- reaction between adsorbed CpTiCl3 and adsorbed AlI2 to form adsorbed CpTiCl2 and AlClI2 on γ-TiAl(110) with Al termination: optB88-vdW//rev-vdW-DF2 (remark: the same calculation in rev-vdW-DF2 missed its lab check; the saddle is only one stage's, and another may be higher; DFT didn't follow the whole path; further bonds break past the saddle) Ea relative to separately adsorbed reactants 0.21 eV
- reaction CH2CC* + O* → CHCC* + OH* on the Mo(110) surface: RPBE//rev-vdW-DF2 Ea relative to separately adsorbed reactants 1.57 eV
- the reaction CH2CHCO* + O* → CHCHCO* + OH* on Ru(0001): RPBE//rev-vdW-DF2 Ea relative to separately adsorbed reactants 1.46 eV
- reaction CH3CH(CH)NC(CH3)NCH(CH3)CH3* + O* → CH3CH(CH)NC(CH3)NCH(CH2)CH3* + OH* on the Co(0001) surface: RPBE//rev-vdW-DF2 Ea relative to separately adsorbed reactants 1.53 eV